Calculated properties

RPBE predicts that cubic Ag2O (Pn-3m) has a polycrystalline shear modulus in the Voigt-Reuss-Hill approximation of 0.96 GPa, a modulus of elasticity (Hill average) of 2.86 GPa, a second-order elastic constant C11 of 58.04 GPa, a second-order elastic constant C12 of 56.08 GPa, a second-order elastic constant C44 of 0.95 GPa and a polycrystalline Poisson's ratio ν (Hill average) of 0.492.
r2SCAN predicts that Sc₃InN₄ (R3̄m) (+0.75% uniaxial strain along [1-100]) has a calculated min. direct gap of 2.043 eV.